LAK on r2SCAN geometries predicts that an O atom (bonded to 2 Ga and 1 Zn; to 1 In, 2 Ga and 1 Zn without the defect; 2.09 Å from the defect) at interstitial H (charge +1; as a hydroxyl; nearest metals Zn at 2.4 Å, Zn at 2.5 Å, Ga at 2.6 Å, In at 2.8 Å and Zn at 2.8 Å) in amorphous InGaZnO<sub>4</sub> generated with a cooling rate of 270 K/ps (remark: such values missed their lab check; a learned potential made the glass; includes a lasting rearrangement of the glass) has an oxygen-17 quadrupolar coupling C_Q of 3.42 MHz.